gas-phase dissociative ionization e⁻ + SiH2=NH → SiH2 + NH⁺ + 2 e⁻, parent molecule: silanimine / CCSD(T)//ωB97X-D3(BJ) (remark: not checked against measurements; a ground state's spin is unsure; spin-contaminated) / 0 K thermochemical threshold energy: 18.12 eV